Computed values

When the electron-induced dipolar dissociation of gaseous CFClBr2 into Cl⁻ and CFBr2⁺ is calculated with ωB97M-V//ωB97X-D3(BJ) (remark: not checked against measurements), the thermochemical threshold energy at 0 K is 7.57 eV.
We ran CCSD(T)//ωB97X-D3(BJ) on the gas-phase dissociative electron attachment e⁻ + Al(vinyl)Cl → AlCl + C2H3⁻ (remark: not checked against measurements) and found that its thermochemical threshold energy at 0 K is 1.10 eV.
When the reaction Y(SH)3(g) + e⁻ → Y(SH)2⁺(g) + SH(g) + 2e⁻ is calculated with B2GP-PLYP-D3(BJ)//ωB97X-D3(BJ) (remark: not checked against measurements), the thermochemical threshold energy at 0 K is 10.24 eV.
We ran B2GP-PLYP-D3(BJ)//ωB97X-D3(BJ) on the gas-phase dissociative electron attachment e⁻ + SiH3(OEt) → SiH2(OEt)⁻ + H (remark: not checked against measurements) and found that its thermochemical threshold energy at 0 K is 2.66 eV.
We ran r2SCAN-D4//ωB97X-D3(BJ) on the gas-phase dissociative electron attachment e⁻ + GaMe2(OH) → GaMe(OH) + CH3⁻ (remark: not checked against measurements) and found that its thermochemical threshold energy at 0 K is 3.04 eV.
When the gas-phase dissociative ionization e⁻ + AlH(OMe)2 → Al(OMe)2⁺ + H + 2 e⁻ is calculated with PBE0-D3(BJ)//ωB97X-D3(BJ) (remark: not checked against measurements), the thermochemical threshold energy at 0 K is 10.41 eV.
When the gas-phase dissociative electron attachment e⁻ + YH(vinyl)2 → YH(vinyl) + C2H3⁻ is calculated with B2GP-PLYP-D3(BJ)//ωB97X-D3(BJ) (remark: not checked against measurements), the thermochemical threshold energy at 0 K is 2.96 eV.
When the gas-phase dissociative electron attachment e⁻ + MoOF3 → MoOF2⁻ + F is calculated with PBE0-D3(BJ)//ωB97X-D3(BJ) (remark: not checked against measurements), the thermochemical threshold energy at 0 K is 3.02 eV.
We ran CCSD(T)//ωB97X-D3(BJ) on the gas-phase ion-pair formation e⁻ + Al(SiMe3)Cl → AlCl⁻ + SiMe3⁺ + e⁻ (remark: not checked against measurements) and found that its thermochemical threshold energy at 0 K is 7.17 eV.
When the gas-phase dissociative electron attachment e⁻ + tBuCHO → (CH3)2CCHO + CH3⁻ (parent molecule: 2,2-dimethylpropanal) is calculated with CCSD(T)//ωB97X-D3(BJ) (remark: not checked against measurements), the thermochemical threshold energy at 0 K is 3.19 eV.
When the gas-phase ion-pair formation e⁻ + AlHCl → AlH⁺ + Cl⁻ + e⁻ is calculated with r2SCAN-D4//ωB97X-D3(BJ) (remark: not checked against measurements), the thermochemical threshold energy at 0 K is 8.43 eV.
We ran PBE0-D3(BJ)//ωB97X-D3(BJ) on the gas-phase dissociative electron attachment e⁻ + TeCl(NEtMe) → TeCl⁻ + NEtMe (remark: not checked against measurements) and found that its thermochemical threshold energy at 0 K is -0.37 eV.
We ran B2GP-PLYP-D3(BJ)//ωB97X-D3(BJ) on the SH⁺ + V(SH) + 2e⁻ fragmentation channel of gas-phase V(SH)2 under electron impact (remark: not checked against measurements) and found that its thermochemical threshold energy at 0 K is 13.81 eV.
We ran B2GP-PLYP-D3(BJ)//ωB97X-D3(BJ) on the gas-phase dissociative ionization e⁻ + HfCl(OMe)2 → HfCl(OMe) + OCH3⁺ (rearranged) + 2 e⁻ (remark: not checked against measurements; the spin-orbit correction may lower a closed shell slightly too much) and found that its thermochemical threshold energy at 0 K is 12.27 eV.
When the process IrOF4(g) + e⁻ → IrF4(g) + O⁺(g) + 2e⁻ is calculated with r2SCAN-D4//ωB97X-D3(BJ) (remark: not checked against measurements), the thermochemical threshold energy at 0 K is 16.73 eV.
We ran ωB97M-V//ωB97X-D3(BJ) on the gas-phase dissociative electron attachment e⁻ + dmbd → CH3C(CH2)C(CH)CH3 + H⁻ (parent molecule: 2,3-dimethyl-1,3-butadiene) (remark: not checked against measurements) and found that its thermochemical threshold energy at 0 K is 4.00 eV.
When the gas-phase dissociative ionization e⁻ + ZnMePh → ZnMe⁺ + Ph + 2 e⁻ is calculated with r2SCAN-D4//ωB97X-D3(BJ) (remark: not checked against measurements), the thermochemical threshold energy at 0 K is 10.74 eV.
We ran ωB97M-V//ωB97X-D3(BJ) on the process MoHCl2(g) + e⁻ → MoCl2(g) + H⁺(g) + 2e⁻ (remark: not checked against measurements) and found that its thermochemical threshold energy at 0 K is 15.92 eV.
When the gas-phase dissociative ionization e⁻ + RuH2F2 → RuHF2 + H⁺ + 2 e⁻ is calculated with B2GP-PLYP-D3(BJ)//ωB97X-D3(BJ) (remark: not checked against measurements), the thermochemical threshold energy at 0 K is 15.92 eV.
We ran r2SCAN-D4//ωB97X-D3(BJ) on the gas-phase electron-impact dissociative ionization e + ZnHF → ZnF⁺ + H + 2e (remark: not checked against measurements) and found that its thermochemical threshold energy at 0 K is 13.07 eV.
When the gas-phase dissociative ionization e⁻ + GaH → Ga + H⁺ + 2 e⁻ is calculated with PBE0-D3(BJ)//ωB97X-D3(BJ) (remark: not checked against measurements), the thermochemical threshold energy at 0 K is 16.32 eV.
When electron-impact ion-pair formation from gas-phase Sn(OH)4 yielding Sn(OH)3⁺ and OH⁻ is calculated with CCSD(T)//ωB97X-D3(BJ) (remark: not checked against measurements), the thermochemical threshold energy at 0 K is 10.13 eV.
When electron-attachment-induced C2H4 loss from gas-phase WOCl4(C2H4) giving WOCl4⁻ is calculated with PBE0-D3(BJ)//ωB97X-D3(BJ) (remark: not checked against measurements), the thermochemical threshold energy at 0 K is -3.29 eV.
We ran CCSD(T)//ωB97X-D3(BJ) on the gas-phase ion-pair formation e⁻ + tBuNHNH2 → NHtBu⁺ (rearranged) + NH2⁻ + e⁻ (parent molecule: tert-butylhydrazine) (remark: not checked against measurements) and found that its thermochemical threshold energy at 0 K is 6.99 eV.
When the gas-phase dissociative ionization e⁻ + nBuNH2 → CH3CH2CH2CHNH2 + H⁺ + 2 e⁻ (parent molecule: butylamine) is calculated with CCSD(T)//ωB97X-D3(BJ), the thermochemical threshold energy at 0 K is 17.52 eV.
When the electron-induced dipolar dissociation of gaseous CH2Br into Br⁻ and CH2⁺ is calculated with B2GP-PLYP-D3(BJ)//ωB97X-D3(BJ) (remark: not checked against measurements), the thermochemical threshold energy at 0 K is 10.35 eV.
When the gas-phase EI fragmentation of GeH2(PH3) giving [GeH2]⁺ (a loose complex of fragments) + PH3 + 2e⁻ is calculated with ωB97M-V//ωB97X-D3(BJ) (remark: not checked against measurements), the thermochemical threshold energy at 0 K is 9.49 eV.
When the gas-phase dissociative electron attachment e⁻ + GaCl(OH2) → Ga(OH2)⁻ (as loosely held pieces) + Cl is calculated with r2SCAN-D4//ωB97X-D3(BJ) (remark: not checked against measurements), the thermochemical threshold energy at 0 K is 4.30 eV.
We ran B2GP-PLYP-D3(BJ)//ωB97X-D3(BJ) on the gas-phase electron-impact dissociative ionization e + YCl2I → YCl2⁺ + I + 2e (remark: not checked against measurements) and found that its thermochemical threshold energy at 0 K is 10.50 eV.
We ran PBE0-D3(BJ)//ωB97X-D3(BJ) on the gas-phase dissociative ionization e⁻ + RhCl(CO) → RhCl + CO⁺ + 2 e⁻ (remark: not checked against measurements; a ground state's spin is unsure) and found that its thermochemical threshold energy at 0 K is 16.06 eV.
When the gas-phase dissociative electron attachment e⁻ + SiCpMe2 → SiCpMe⁻ (rearranged) + CH3 is calculated with B2GP-PLYP-D3(BJ)//ωB97X-D3(BJ) (remark: not checked against measurements), the thermochemical threshold energy at 0 K is 1.81 eV.
We ran CCSD(T)//ωB97X-D3(BJ) on the gas-phase dissociative electron attachment e⁻ + NiMe2 → NiMe⁻ + CH3 (remark: not checked against measurements; a ground state's spin is unsure) and found that its thermochemical threshold energy at 0 K is 1.41 eV.